The (11-20) surface of CsAuF6 (space group R-3m) (4.0 Å film) was studied in PBEsol+D3, where its VBM depth below vacuum equals 8.4 eV.
Within r2SCAN+D4, the (100) face of FrAuSe (space group Cmcm, no. 63) (thickness t = 7.3 Å) is found to have an electron affinity χ of 2.0 eV.
Within PBEsol, Ni3AgSn3 (space group Cm, no. 8) is found to have a ΘD (elastic) of 273.1 K.
I(Te) (site 1 of 2) in YSc2In3Te6 (space group C2/m, no. 12) (on 1 of 18 sublattice sites) was studied in LDA (remark: doubtful: it includes the strain energy of another functional's geometry), where its ΔE_sub equals -0.1 eV.
The (11-20) face of Ti4SiC2S (space group P-6m2, no. 187) (thickness t = 4.6 Å) was studied in HSEsol, where its calculated Eg equals 0.0 eV.
The (0001) face of bismuth sulfide (Bi2S3) (space group R-3c, no. 167) (thickness t = 12.4 Å) was studied in LDA, where its VBM depth below vacuum equals 5.0 eV.
Within r2SCAN, the (10-10) face of Ti6ZnTe2 (space group P-62m, no. 189) (thickness t = 12.2 Å) is found to have an E_vac − EF of 3.6 eV.
La4PdSeSO (space group P-1) was studied in mBEEF (remark: doubtful: it includes the strain energy of another functional's geometry), where its enthalpy of mixing ΔH_mix from the P2/m end members La4PdSeS2 and La4PdSeO2 equals 44.49 meV/atom.
Within r2SCAN, the (100) face of La3PAs2 (space group Immm, no. 71) (thickness t = 8.6 Å) is found to have an electron affinity χ of 3.1 eV.
The (101) face of Pt4Sn (space group I4/m, no. 87) (thickness t = 10.2 Å) was studied in PBEsol, where its E_vac − EF equals 5.0 eV.
Within PBEsol, indium phosphate (InPO4) (space group I-4, no. 82) (remark: doubtful) is found to have a hole effective mass (harmonic mean over directions) of 4.337 m_0.
Within r2SCAN, the (110) face of CrPd4 (space group I4/m, no. 87) (thickness t = 12.9 Å) (remark: not the ground state) is found to have a magnetic moment per atom of 0.7 μ_B/atom.